hafnium titanate in P21/m, +2.4% axial strain in the [010] direction by DFT-PBEsol → energy difference ΔE with respect to the unstrained lattice 3.255 meV atom⁻¹, σ_uniaxial (tensile > 0) 4.319 GPa
Pb2SiN2Cl2 in C2/m, external pressure of 2 GPa by rVV10 → maximum distance from N to its first-shell neighbors 1.642 Å, relative volume variation -5.775 %
SrCuSb in P63/mmc, +2% axial strain in the [0001] direction by DFT-PBE → cell volume per atom 27.0 A^3/atom
NaYAsBr in R3m, external pressure of 8 GPa by DFT-PBE → cell volume per atom 23.1 A^3/atom
bismuth(III) chloride, atomically thin sheet, uniaxial strain of +1.6% in the sheet plane, transverse to the shortest primitive vector, no Poisson relaxation by DFT-PBE → energy difference ΔE with respect to the unstrained lattice -0.130 meV atom⁻¹, uniaxial stress as force per unit width (positive for tension) 0.189 N/m
MgAl3 in Cmmm by DFT-PBEsol → ρ_calc 2.494 g/cm³, nearest-neighbor distance averaged over all atoms 2.909 Å, lattice parameter a 5.818 Å, length of lattice vector b 8.196 Å, unit cell dimension c 2.939 Å, Mg-site bond length averaged over the 12 nearest neighbours 2.915 Å
BiTaTe4 in Pmn21 by DFT (LDA) (remark: doubtful: it includes the strain energy of another functional's geometry) → formation enthalpy -0.14 eV per atom
lead zirconium oxide in P4mm by DFT-PBEsol → nearest-neighbor distance averaged over all atoms 2.125 Å, lattice parameter a 4.105 Å, unit cell dimension c 4.251 Å, Zr-site bond length averaged over the 5 nearest neighbours 2.057 Å
Sn2SiGeO8 in Cmmm, at 2 GPa by DFT-PBEsol → hole eff. mass (directional harmonic avg.) 1.347 m0
TiGeS2Se2, atomically thin sheet by DFT-PBE → nearest-neighbor distance averaged over all atoms 2.475 Å, thickness excluding van der Waals radii 3.201 Å, lattice parameter a 3.409 Å, length of lattice vector b 6.272 Å, Ti-site bond length averaged over the 6 nearest neighbours 2.523 Å
ZrSn2S6, atomically thin sheet by HSE03 → E_vac − E_VBM 7.17 eV
lanthanum pyrosilicate in Fd-3m, -0.8% axial strain in the [001] direction by DFT-PBE → energy difference ΔE with respect to the unstrained lattice 0.482 meV atom⁻¹, σ_uniaxial (tensile > 0) -1.692 GPa
MoReS2Se2 in P-6m2, (0001) in-plane biaxial strain of +1% by r²SCAN+rVV10 → density of states within about 0.2 eV of the Fermi energy 0.547 states/eV per atom
Ga3Al2P5 in R3m by DFT-HSE06 → theoretical minimum vertical band gap 2.757 eV
SnCO4 in P21 by DFT-PBEsol (remark: doubtful) → hole eff. mass (directional harmonic avg.) 5.334 m0
Ba2HfO4 in I4/mmm, external pressure of 8 GPa by DFT-PBE → softest optical mode frequency at q = 0 (negative if unstable) 98.51 cm⁻¹, direction-averaged optical dielectric constant 4.418
KCoO2 in I-4, (001) in-plane biaxial strain of +0.75% by DFT-PBE → lattice parameter a 5.808 Å, unit cell dimension c 7.180 Å, ρ_calc 3.567 g/cm³, nearest-neighbor distance averaged over all atoms 2.080 Å, shortest K–X distance (X in the first shell) 2.794 Å, maximum distance from K to its first-shell neighbors 2.794 Å; vs measured: unstrained KCoO2 (tetragonal, P4/nmm): density 3.65 g/cm³ (powder, directly measured, not X-ray density)
NaHgAsS3 in Cc by DFT-PBE → theoretical band gap 1.66 eV
Ba2SrSn3O9 in Cmmm by MACE-MPA-0 (machine-learned potential) → softest optical mode frequency at q = 0 (negative if unstable) 45.63 cm⁻¹
CoNi3B2 in Fmm2, (001) in-plane biaxial strain of +0.75% by DFT-PBE → theoretical band gap 0.00 eV
GaAlP2 in P-4m2, +3% axial strain in the [100] direction by DFT-PBEsol → softest optical mode frequency at q = 0 (negative if unstable) 118.9 cm⁻¹
Ba2ZrTiO6 in Fm-3m, +0.5% axial strain in the [110] direction by PET-OMat-S+D3(BJ) (machine-learned potential) → energy difference ΔE with respect to the unstrained lattice 0.271 meV atom⁻¹, σ_uniaxial (tensile > 0) 1.237 GPa
WMoS4, atomically thin sheet by MS2 (remark: doubtful: it includes the strain energy of another functional's geometry) → formation enthalpy -0.88 eV per atom
NaSr2SiBr in P4mm by DFT-PBEsol → formation enthalpy -0.68 eV per atom